## HfRbON (Pbca, No. 61)
r2SCAN results
net magnetic moment: 0.00 μB/atom